Calculated properties

| formula | space group | system | functional | remark | result |
|---|---|---|---|---|---|
| theta-aluminum oxide | - | hydrogen at an interstitial site (H_i), total magnetization (μB): 0 for q = +1, 1 for q = 0 | HISS + one-dimensional multiphonon theory with HSE06 coupling | one charge is never the lowest (negative U); the carrier changes its orbital on the way; such values missed their lab check badly, and real capture can be far faster | direct multiphonon hole capture cross-section at room temperature, charge state 0 1.4e-17 cm² |
| monoclinic hafnia | P2_1/c | vacancy–magnesium defect pair (V_O–Mg_Hf), 3-fold Hf-coordinated O site, mean distance 2.08 Å, total magnetic moment 1 μB for q = +1 and 0 μB for q = 0 | HSE06 + one-dimensional multiphonon theory | one charge is never the lowest (negative U); the host also self-traps holes; from an extrapolated curve; near or past the s-wave limit, so it only shows fast capture; such values missed their lab check badly, and real capture can be far faster | direct multiphonon hole capture cross-section at room temperature, charge state 0 1.1e-14 cm²; direct multiphonon hole capture cross-section at 150 K, charge state 0 1e-14 cm²; direct multiphonon hole capture cross-section at 450 K, charge state 0 1.1e-14 cm²; direct multiphonon rate coefficient for hole capture at room temperature into the defect with initial charge q = 0 7.2e-08 cm³/s; apparent activation energy Eσ for hole capture at charge 0, from the cross-section near 300 K 0.00 eV |
| ordered Hf0.5Zr0.5O2 | Pc | hydrogen–vacancy defect pair (H_i–V_O), O position, neighbour shell 2 Hf + 1 Zr averaging 2.11 Å, spin moment 0 μB at q = +3, 1 μB at q = +2 | HISS + one-dimensional multiphonon theory with HSE06 coupling | one charge is never the lowest (negative U); the pair isn't bound at some charges; from an extrapolated curve; such values missed their lab check badly, and real capture can be far faster | direct NMP electron capture cross section, 300 K, charge state +3 6.1e-15 cm² |
| diamond cubic silicon | - | chromium–indium defect pair (Cr_i–In_Si), total magnetization (μB): 4 for q = +1, 5 for q = 0 | HSE06 + one-dimensional multiphonon theory | from an extrapolated curve; other routes probably dominate; such values missed their lab check badly, and real capture can be far faster | direct multiphonon hole capture cross-section at room temperature, charge state 0 5.7e-18 cm²; direct multiphonon hole capture cross-section at 150 K, charge state 0 2.2e-19 cm²; direct multiphonon hole capture cross-section at 450 K, charge state 0 3.4e-17 cm²; direct multiphonon rate coefficient for hole capture at room temperature into the defect with initial charge q = 0 8.9e-11 cm³/s; apparent activation energy Eσ for hole capture at charge 0, from the cross-section near 300 K 0.12 eV |
| wurtzite GaN | P63mc | Ca on Ga's site next to Si on Ga's site, net spin 1 μB at charge +1 and 0 μB at charge 0 | r²SCAN + one-dimensional multiphonon theory with HSE06 coupling | one charge would lose its carrier to a band; such values missed their lab check badly, and real capture can be far faster | direct multiphonon hole capture cross-section at room temperature, charge state 0 1.6e-17 cm² |
| zinc blende silicon carbide | - | zinc on the silicon site (Zn_Si), total magnetization (μB): 2 for q = 0, 1 for q = -1 | HISS + one-dimensional multiphonon theory with HSE06 coupling | from an extrapolated curve; such values missed their lab check badly, and real capture can be far faster | direct NMP electron capture cross section, 300 K, charge state 0 1.2e-22 cm² |
| monoclinic gallium(III) oxide | - | vacancy–hafnium defect pair (V_O–Hf_Ga), on an Ga site with 6 O neighbours (mean 2.00 Å) and an O site with 4 Ga neighbours (mean 2.01 Å), total moment 1 μB at q = +2 and 0 μB at q = +1, metastable geometry at q = +2 and +1 | r²SCAN + one-dimensional multiphonon theory with HSE06 coupling | one charge is never the lowest (negative U); the pair isn't bound at some charges; the host also self-traps holes; the repulsion is overstated; such values missed their lab check badly, and real capture can be far faster | direct multiphonon hole capture cross-section at room temperature, charge state +1 4.1e-21 cm² |